| crystal | case | theory | remark | A_iso(¹⁹⁵Pt) [MHz] |
|---|---|---|---|---|
| beta-carborundum | platinum incorporated on the silicon sublattice (Pt_Si), 3C polytype, charge 0, spin 1, about Cs symmetry, nucleus: Pt with 4 C at 2.04 to 2.05 Å, part of the defect and with the most spin | r²SCAN on HSE06 geometries | transition-metal guests' couplings missed their lab check; the ground state is unsure; much of the isotropic part may be the PAW potential's error; the orbital term is left out, and may be large; in a test radical the isotropic part was over 25% off the all-electron value | -467 |